Formula	Symmetry	System	Functional	Result
Li2CuAl	F-43m	-	isotropic Eliashberg theory in PBEsol	superconducting transition temperature from isotropic Eliashberg theory 0.1 K
InCaBr3	Cmcm, orthorhombic	-	DD-RSH-CAM with spin-orbit coupling	calculated bandgap energy 4.55 eV
SnSe2 (tin diselenide)	Pmc21, orthorhombic	temperature: 300, bands: hse06, carriers: electrons, doping: 19	phonons at Γ and the response to a field (r2SCAN+rVV10)	relative permittivity ε_r (static, AMSET input) 10.9; effective polar optical phonon energy 13 meV
PbBiO2I	Cmmm	-	HSE06 hybrid DFT	calculated smallest valence-to-conduction band separation at the same k-point 3.22 eV; calculated density 8.37 g cm⁻³